| Formula | Symmetry | Functional | Net moment [μB per atom] |
|---|---|---|---|
| O6 Sb1 Sr2 V1 | P4/mmm | SCAN | 0.17 |